DFT results

Compound  Space group  Method  Cell volume per atom [Å3/atom]
rhombohedral LaPd2Zn  R-3m, no. 166  r2SCAN  20.5